First-principles data

crystal, case, method, remark, initial-state contribution to the O 1s binding energy shift from the average over O atoms in the defect-free film [eV], initial-state oxygen 1s core-electron binding energy minus that of the same atom without the defect [eV]
amorphous InGaZnO4, "O atom (bonded to 2 In and 1 Ga; 3.76 Å from the defect) at an O vacancy (charge 0; the missing O was bonded to 2 In and 2 Zn; nearest metals In at 1.7 Å, Zn at 1.8 Å, In at 2.4 Å, Ga at 3.0 Å and Zn at 3.5 Å)", r²SCAN, not checked against measurements; a learned potential made the glass; includes a lasting rearrangement of the glass; with the core hole its sign may differ, -0.47, 0.08